Q: What does DD-PBE0 on HSE06 geometries give for aluminum incorporated on the silicon sublattice neighboring aluminum incorporated on the silicon sublattice in 4H-carborundum (4H polytype, charge 0, spin 1, on the quasi-cubic site of Si and the quasi-cubic site of Si, about Cs symmetry, nucleus: Si with 4 C at 1.86 to 1.90 Å, 3.75 Å from the atom with the most spin) (remark: the ground state is unsure; probably depends on the cell's size; the isotropic part lacks core polarization)?
A: The isotropic ²⁹Si hyperfine parameter A_iso is 8.14 MHz and the ²⁹Si anisotropic hyperfine parameter b (with A∥ = a + 2b) is -0.34 MHz.

Task: estimate the PBEsol on HSE06 geometries result for gallium incorporated on the silicon sublattice neighboring magnesium incorporated on the silicon sublattice in α-quartz silicon dioxide (P3221, #154) (charge 0, spin 1/2, about C1 symmetry, nucleus: Si with 4 O at 1.56 to 1.66 Å, 4.26 Å from the atom with the most spin) (remark: the isotropic part lacks core polarization).
Answer: isotropic ²⁹Si hyperfine parameter A_iso -1.31 MHz and ²⁹Si anisotropic hyperfine parameter b (with A∥ = a + 2b) -0.31 MHz

Q: What does PBEsol on HSE06 geometries give for chlorine at an interstitial site in diamond cubic elemental silicon (Fd-3m, #227) (charge 0, spin 1/2, about C2 symmetry, nucleus: Si with 4 Si at 2.33 to 2.36 Å, 5.51 Å from the atom with the most spin, mean of 4 alike) (remark: the cell is far too small for this state; sensitive to the k-mesh; the isotropic part lacks core polarization)?
A: The isotropic ²⁹Si hyperfine parameter A_iso is -13.5 MHz and the ²⁹Si anisotropic hyperfine parameter b (with A∥ = a + 2b) is -0.41 MHz.

Task: estimate the PBEsol on HSE06 geometries result for aluminum incorporated on the silicon sublattice neighboring aluminum incorporated on the silicon sublattice in β-trisilicon tetranitride (charge -1, spin 1/2, about Cs symmetry, nucleus: Si with 4 N at 1.69 to 1.75 Å, 3.43 Å from the atom with the most spin, mean of 4 alike) (remark: the isotropic part lacks core polarization).
Answer: isotropic ²⁹Si hyperfine parameter A_iso 3.75 MHz and ²⁹Si anisotropic hyperfine parameter b (with A∥ = a + 2b) -0.41 MHz